DFT results

rev-vdW-DF2//r2SCAN+rVV10 predicts that the removal of one surface atom as NH3(g) on β-Si3N4(0001) bearing 6.0 OH and 6.0 NH per nm², following the adsorption of 2.7 HCl per nm² (in-plane supercell area: 1.50 nm2) (remark: not checked against measurements; a rebuilt layer, which a real surface needn't reach; an upper bound; the starting surface has a lower form) has a removal energy of the most easily removed site found, with surface species providing any ligands of 1.20 eV.
HSE06-D3(BJ)//r2SCAN+rVV10 predicts that the etch step (*AsH)(*Br)2GaBr → the surface without it + GaBr3(g) (GaBr3 leaving; once the site has reacted with 3 HBr) on bare (110) facet of In0.5Ga0.5As (in-plane supercell area: 1.46 nm2) (remark: not checked against measurements; no saddle was found; the alloy is an ordered stand-in) has an activation barrier of 1.98 eV.
r2SCAN+rVV10//rev-vdW-DF2 predicts that the reaction Mo(CH2CHCH2)Cp(CO)2* + H* → MoCp(CO)2* + CH3CHCH2* on Mo(111) (remark: this method puts whole depositions too far uphill) has a Δ_rE for separately adsorbed species of -0.35 eV.
PBEsol gives wurtzite GaN with Ca on 8.33% of the cation sites and Nb on 4.17% of the cation sites (stress-free, one quasi-random Ga42Ca4Nb2N48 cell, lowest unconstrained path found for polarization reversal in 48 formula units) (remark: not checked against measurements) a ferroelectric switching barrier of 91.1 meV per formula unit.
HSE06 (partly with r2SCAN force constants) + T-matrix gives a Sc dopant on a Mg site in MgO (defect charge of +1) (remark: not checked against measurements; the defect's scattering is probably a little low; a charged defect's resonance can depend on the cell's size) a lowest phonon resonance frequency (sharp or broad resonance) in the scattering phase shifts of 11 THz.
PBEsol ΔSCF on HSE06 geometries gives an O atom (bonded to 1 Zn at 1.98 Å and 2 Hf at 1.98 to 2.08 Å; 2.8 Å from the defect's centre; 1.0 Å into the amorphous HfO2 from the interface) at an O vacancy with added 2 F (charge 0; 1.4 Å into the amorphous InGa3Zn2O8 from the interface) in a stack of non-crystalline HfO2 layer over a non-crystalline InGa3Zn2O8 underlayer (remark: atoms' shifts narrowly missed their lab check; one small model of the interface; includes a wider rearrangement of the stack) a change in the same atom's O 1s binding energy on introducing the defect of -0.45 eV, an O 1s ΔBE, initial-state part (with defect minus without, same atom) of -0.48 eV and a core-hole screening contribution to the O 1s shift with respect to the same atom in the absence of the defect of 0.03 eV.
RPBE//rev-vdW-DF2 gives TaBr(ad) → Ta(ad) + Br(ad) on the Si-terminated TaSi2(10-12) slab pre-dosed with 3.9 Cl per nm² (periodic surface cell of 1.53 square nanometres) (remark: this method puts whole depositions too far uphill; the layer rearranges into a higher form than its reference, and a lower one may exist; an adsorbed state may be short-lived) a Δ_rE for separately adsorbed species of 1.59 eV.
r2SCAN gives Cr diffusion via vacancies in AlMo3 (Pm-3n) (on the Mo sublattice, in a pair with one Mo vacancy) a net Bader charge of the Cr atom in the transition state of 0.06 e, a Cr magnetic moment at the saddle point of 1.04 μB, a V_rel (saddle point) of -4.6 Å3, a nearest chromium-molybdenum distance at the transition state of 2.41 angstrom and a nearest chromium-aluminum distance at the transition state of 2.64 angstrom.
r2SCAN predicts that a Ga atom (bonded to 4 O; to 5 O without the defect; 3.96 Å from the defect) at an O vacancy holding one H (charge -1; as H on metal; the missing O was bonded to 1 In and 2 Ga; nearest metals Ga at 1.3 Å, Ga at 2.0 Å, In at 2.2 Å, Ga at 3.5 Å and Ga at 3.6 Å) in amorphous In-Ga oxide (In:Ga = 1:5) (remark: not checked against measurements; a learned potential made the glass; metals trap two of the electrons, and in HSE06 such forms are almost never as stable as charge +1; without the cell's charged background, about 0.2 eV higher per unit of positive charge; with the core hole its sign may differ) has an initial-state Ga 1s core-level binding energy shift relative to the Ga average in the defect-free film of 0.07 eV and an initial-state contribution to the Ga 1s binding energy shift, referenced to the same atom with no defect present of 0.07 eV.
r2SCAN+rVV10 gives Mg-doped polar orthorhombic Hf0.25Zr0.75O2 (Pca2₁) with Mg on 3.12% of cation sites and charge-compensating vacancies on 1.56% of O sites (stress-free, one Zr24Hf7MgO63 SQS, monodomain, 1 = long axis, 3 = polarization direction with fluorite as the nonpolar reference) a piezoelectric tensor component e33 at fixed internal coordinates of 0.61 C/m2, an internal-strain term of e33 of -2.03 C/m2 and a clamped-ion elastic modulus C33 of 425 GPa.
r2SCAN ΔSCF on r2SCAN+rVV10 geometries predicts that a C atom (bonded to H, 2 C and Sc, and to Cu of the surface) of intact adsorbed ScCp3 on adsorbate-free Cu (111) facet (at a coverage of 1.14/nm²) (remark: not checked against measurements; partly dissociated, with a bond stretched by over 18%) has a core-level C 1s binding-energy shift (relative to C bonded to H, 2 C and Sc in gaseous ScCp3, after adding the adsorbate-free surface's work function) of -0.61 eV, an initial-state part of the C 1s shift (relative to C bonded to H, 2 C and Sc in gaseous ScCp3, after adding the adsorbate-free surface's work function) of 1.94 eV and a final-state (screening) part of the C 1s shift (relative to C bonded to H, 2 C and Sc in gaseous ScCp3, after adding the adsorbate-free surface's work function) of -2.55 eV.
harmonic transition-state theory on rev-vdW-DF2 predicts that the reaction SiH2I2* → SiH2I* + I* on Si-terminated PtSi(011) (axes b < a < c) precovered with 3.8 CH3 per nm² (periodic surface cell of 1.58 square nanometres) (remark: this method missed its lab check on clean surfaces' barriers) has a decadic logarithm of the forward rate coefficient in s⁻¹ at 200 °C of 11.6, a decadic logarithm of the forward rate coefficient in s⁻¹ at 300 °C of 11.8, a decadic logarithm of the forward rate coefficient in s⁻¹ at 400 °C of 11.9, a log10 of the reverse reaction rate per site in s⁻¹ at unit coverages and 300 °C of -2.0 and a log10 γ (reaction probability per gas-phase collision with the surface, no blocking by the layer, 300 °C) of -0.5.